Simulation summary

r²SCAN gives Cu substituting for Mg in MgFe2 in Fd-3m (1 in 8) (remark: doubtful) a substitutional energy of 0.62 eV.

HSE06+D3(BJ) gives the As_Se defect (site 5 of 5) in S5Se5Sn3Zr2 in No. 156 (1/15 substitution) (remark: doubtful: it includes the strain energy of another functional's geometry) a substitutional energy of 2.55 eV.